First-principles data

PBE+D3(BJ) run on ordered Ga₀.₄Al₀.₆As(100) (I-4m2), slab thickness = 4.1 Å (remark: doubtful: it includes the strain energy of another functional's geometry) finished: surface energy per unit area = 0.77 J/m^2